DFT results

We ran HSE06 on a zirconium-for-tungsten substitution (site 2 of 3) in CrMoW3N5 (space group P3m1) (substituted fraction x = 1/12) (remark: doubtful: the cells may differ in a second way, such as a distortion that only some of them made, so their differences needn't come from the stated change) and found that its substitution energy E_sub is -4.4 eV.

When a W3VCN3(11-20) slab (space group P3m1) (slab thickness = 7.1 Å) is calculated with mBEEF, the work function is 4.8 eV.

When Cu2HgSiS3Se (space group Cm) is calculated with PBEsol, the orientationally averaged effective hole mass (harmonic average) is 0.414 mₑ, the Hill-averaged shear modulus G_H is 28.76 GPa, the Hill Young's modulus E_H is 77.08 GPa, the Poisson's ratio (Voigt–Reuss–Hill average) is 0.340 and the longitudinal sound velocity v_l (polycrystalline) is 4.586 km/s.

When ScLa5As2S (space group Cm) is calculated with AM05 (remark: doubtful: it includes the strain energy of another functional's geometry), the ΔE_mix vs. C2/m Sc6As2S and C2/m La6As2S is 42.41 meV atom⁻¹.